DFT results

VRh intermetallic [No. 123], 3 GPa by rMS-RPBEl → density of states within about 0.2 eV of the Fermi level 1.043 states/eV per atom, mean Fermi velocity 4.491 10⁵ m/s
BaCdPt intermetallic [No. 129] by r2SCAN → lowest optical phonon at the zone centre (negative if imaginary) 56.57 cm⁻¹